Simulation summary

DFT (PBEsol) run on Fe-Ni compound Fe2Ni5 [R-3m], (11-20) face, thickness t = 6.1 Å finished: average nearest-neighbor distance ⟨d_NN⟩ = 2.379 Å, vertical distance between the film's topmost and bottommost nuclei = 4.924 Å, smallest interatomic separation = 2.348 Å